Computed values

r2SCAN on r2SCAN+rVV10 geometries gives a surface Ru atom (bonded to O and 9 Ru, and to Ni of the adsorbate; 1.1 Å below the adsorbate-free surface's top heavy atom; one of 3 alike) beside intact adsorbed NiCp2 on Ru(0001), with a quarter layer of O in hcp hollows (2×2) (coverage 0.99 per nm²) (remark: partly dissociated, with a bond stretched by over 18%) a net Bader charge of the ruthenium atom in the ground state of 0.20 e, a Ru Bader charge (core-hole state, incl. hole charge) of -0.12 e and a CLS_max − CLS_min for Ru 3d5/2 over like atoms (initial state) of 0.08 eV.
r2SCAN on r2SCAN+rVV10 geometries predicts that a Ru atom (in HORu; bonded to O, and to 2 O of the surface) of the adsorbed product of the step O-Ru(EtCp)* + H2O + H2O → O-Ru(OH)* + EtCpH + H2O (earlier: Ru(EtCp)(dmpd) binds at O-H and loses dmpd as Hdmpd; dmpd = 2,4-dimethylpentadienyl) on α-cristobalite SiO2(101) with 4.9 single silanols per nm² (coverage 0.61 per nm²) (remark: the product may have lower forms) has a net Bader charge of the ruthenium atom in the ground state of 1.15 e and a Ru local magnetic moment (spin part, ground state) of 3.28 μ_B.